Calculated properties

According to DD-PBE0 on HSE06 geometries, the Ag_Zn-Si_Zn associate in wurtzite zinc monoxide (space group P63mc, hexagonal) (charge +2, spin 1/2, about C1 symmetry, nucleus: Zn with 4 O at 1.94 to 2.13 Å, 3.39 Å from the atom with the most spin) (remark: the isotropic part lacks core polarization) has an a_iso(⁶⁷Zn) of -7.68 MHz and a ⁶⁷Zn dipolar hyperfine coupling T (A∥ = a_iso + 2T) of -0.93 MHz.
According to hybrid DFT (HSE06), the Zn_Al-Zn_Al associate in α-aluminum(III) oxide (charge -1, spin 1/2, about C1 symmetry, nucleus: Zn with 6 O at 1.92 to 2.16 Å, part of the defect, 2.08 Å from the atom with the most spin) (remark: HSE06, which gave the structure, may spread the hole too far; the isotropic part lacks core polarization) has an a_iso(⁶⁷Zn) of -41.9 MHz and a ⁶⁷Zn dipolar hyperfine coupling T (A∥ = a_iso + 2T) of 10.3 MHz.
According to DD-PBE0 on HSE06 geometries, the Zn_Al-V_Al associate in wurtzite aluminium nitride (space group P63mc, hexagonal) (charge -1, spin 3/2, about Cs symmetry, nucleus: Zn with 4 N at 1.97 to 2.03 Å, part of the defect, 1.97 Å from the atom with the most spin) (remark: the isotropic part lacks core polarization) has an a_iso(⁶⁷Zn) of -6.07 MHz and a ⁶⁷Zn dipolar hyperfine coupling T (A∥ = a_iso + 2T) of 0.92 MHz.